DFT results

crystal; symmetry; system; theory; remark; result
Ga3AsS3; Cm; holes; HSE06 + SOC; -; "Seebeck coefficient at 600 K (doping 1e+18 per cm³) 625 μV/K; Seebeck coefficient at 600 K (doping 1e+19 per cm³) 427 μV/K; Seebeck coefficient at 600 K (doping 1e+20 per cm³) 233 μV/K; Seebeck coefficient at 600 K (doping 1e+21 per cm³) 59 μV/K"
Y2ScIn3Te6; C2/m; electrons; HSE06 + SOC; -; "Seebeck coefficient at 900 K (doping 1e+18 per cm³) 17 μV/K; Seebeck coefficient at 900 K (doping 1e+19 per cm³) 3 μV/K; Seebeck coefficient at 900 K (doping 1e+20 per cm³) -118 μV/K; Seebeck coefficient at 900 K (doping 1e+21 per cm³) -123 μV/K"
YAl2Ge2; P-3m1; -; DFT-r2SCAN; -; highest phonon energy 40 meV
Ca2Nb3O8; C2/m, monoclinic; -; DFT-r2SCAN; "has imaginary modes; without LO-TO splitting"; highest zone-center phonon 704 cm-1
barium oxide; P6_3/mmc, hexagonal; free holes; r2SCAN + SOC; -; "Seebeck coefficient at 900 K (doping 1e+18 per cm³) 813 μV/K; Seebeck coefficient at 900 K (doping 1e+19 per cm³) 615 μV/K; Seebeck coefficient at 900 K (doping 1e+20 per cm³) 417 μV/K; Seebeck coefficient at 900 K (doping 1e+21 per cm³) 225 μV/K"
Li4Al3Ge3O12Cl sodalite; -; -; DFT-r2SCAN; -; "mean phonon frequency (Li) 341 cm-1; mean phonon frequency (Al) 487 cm-1; mean phonon frequency (Ge) 303 cm-1; mean phonon frequency (O) 498 cm-1; mean phonon frequency (Cl) 109 cm-1"
RbYbO2; R-3m, rhombohedral; -; DFT-r2SCAN; -; "rms displacement along one axis at 298 K (Rb) 0.102 Å; rms displacement along one axis at 298 K (Yb) 0.066 Å; rms displacement along one axis at 298 K (O) 0.080 Å"
silver ditungstate; P-1, triclinic; -; r2SCAN + SOC; -; undoped carriers of each sign (900 K) 1.1e+16 per cm³
orthorhombic perovskite strontium hafnate; Pnma, orthorhombic; -; DFT-HSE06; -; "electronic permittivity 3.88; refractive index 1.97; birefringence 0.008; reflectance below the gap 0.106; electronic polarisability 7.98 Å³ per formula unit"
MgCdSn2As4; I-4, tetragonal; free holes; r2SCAN + SOC; The undoped crystal's own electrons and holes change the coefficient by 10 μV/K or more up to 10¹⁸ per cm³ at 600 K and up to 10¹⁹ at 900 K, and the second set's often at heavier doping and lower temperature too. Those values, of which some even have their sign reversed, hang on the gap, and on giving electrons and holes the same relaxation time. r2SCAN usually makes a gap too narrow. HSE06 gives these bands a gap of 0.80 eV; "Seebeck coefficient at 300 K (doping 1e+18 per cm³) 448 μV/K; Seebeck coefficient at 300 K (doping 1e+19 per cm³) 264 μV/K; Seebeck coefficient at 300 K (doping 1e+20 per cm³) 120 μV/K; Seebeck coefficient at 300 K (doping 1e+21 per cm³) 47 μV/K"
ditungsten nitride; P6_3/mmc, hexagonal; -; PBEsol + SOC; -; highest phonon energy 74 meV
HfPdPtAu; I-4m2, tetragonal; -; DFT-r2SCAN; -; "resistivity rise at 300 K 0.35 % per K; resistivity at 77 K 1.6 μΩ cm; resistivity of 8nm wire along best of three axes at 300 K 19 μΩ cm; current weighted mean free path at 300 K 19 nm; Drude lifetime at 300 K 25 fs; electronic thermal conductivity by Wiedemann Franz at 300 K 86 W/(m K)"
BaAg2SnSe3S; P1; -; r2SCAN+rVV10; without LO-TO splitting; highest zone-center phonon 337 cm-1
cadmium thiogallate (CdGa2S4); -; -; DFT-r2SCAN; -; "rms displacement along one axis at 298 K (Cd) 0.122 Å; rms displacement along one axis at 298 K (Ga) 0.102 Å; rms displacement along one axis at 298 K (S) 0.106 Å"
Ba2MgP2; Ibam, orthorhombic; T/K = 600; r2SCAN+rVV10; -; "median free path (heat carriers) 13 nm; median speed (heat carriers) 2.0 km/s; median lifetime (heat carriers) 5.3 ps"
Zn2AlO2N; Cmc2_1, orthorhombic; -; DFT-r2SCAN; -; "elastic constant (C11) 265 GPa; elastic constant (C12) 124 GPa; elastic constant (C13) 101 GPa; elastic constant (C22) 268 GPa; elastic constant (C23) 102 GPa; elastic constant (C33) 290 GPa"
CuCoOS; P2_1/m, monoclinic; -; DFT-r2SCAN; "has imaginary modes; without LO-TO splitting"; highest zone-center phonon 686 cm-1
CaCuN; P4_2/mmc, tetragonal; -; DFT-HSE06; -; "electronic permittivity 7.17; refractive index 2.68; birefringence 0.257; reflectance below the gap 0.208; electronic polarisability 7.30 Å³ per formula unit"
InNb2O6; C2/m; -; DFT-r2SCAN; -; "nearest neighbours (Nb–O) 1.85 Å; nearest neighbours (In–O) 2.27 Å"
BaMg2FeH8; P-3m1, trigonal; free holes; HSE06 + SOC; The holes are so heavy that they may hop rather than move in bands, which the calculation assumes; "Seebeck coefficient at 300 K (doping 1e+18 per cm³) 796 μV/K; Seebeck coefficient at 300 K (doping 1e+19 per cm³) 598 μV/K; Seebeck coefficient at 300 K (doping 1e+20 per cm³) 400 μV/K; Seebeck coefficient at 300 K (doping 1e+21 per cm³) 203 μV/K"
Sr3Se2S; P-3m1; -; r2SCAN+rVV10; without LO-TO splitting; highest zone-center phonon 239 cm-1
Co; Fm-3m; -; DFT-PBEsol; -; "electron phonon coupling lambda (carriers by spin, minority) 0.80; transport electron phonon coupling (carriers by spin, minority) 0.94"
Gd3Al5O12; Ia-3d; -; DFT-r2SCAN; -; specific heat at 300 K 0.448 J/(g K)
Sm3OsO7; Cmcm; -; DFT-r2SCAN; 4f levels left out; "energy above hull 5 meV/atom; density 8.42 g/cm³; net moment without 4f moments 0.00 μB per formula unit; formation energy with spin-orbit coupling -2.983 eV/atom"